Q: What does HSE06 on r²SCAN+rVV10 geometries give for a slab model of the tetragonal ZrO2 (101) surface (P42/nmc, free-standing, 3 cation layers) (indexed on a 3.6 × 3.6 × 5.2 Å cell, with 4 H2O taken up on each face per 45 Å² cell) (remark: this method missed its lab check; sensitive to the arrangement of H; the k-mesh can miss a band edge)?
A: The ionisation energy (from the bulk band edge, mean of both faces) is 6.62 eV.

Q: What does HSE06 on r²SCAN+rVV10 geometries give for a polar o-phase (Pca21) Hf0.5Zr0.5O2 (100) film with 6 layers of metal ions and vacuum on both sides (polar axis c, Hf and Zr in alternate planes, at -3% biaxial strain, bare) (remark: not checked against measurements; the k-mesh can miss a band edge)?
A: The ionisation energy (polarization's positive face) is 8.42 eV, the ionisation energy (polarization's negative face) is 8.60 eV, the electron affinity (polarization's positive face) is 3.22 eV, the electron affinity (polarization's negative face) is 3.40 eV and the calculated band gap (counting any surface states) is 5.20 eV.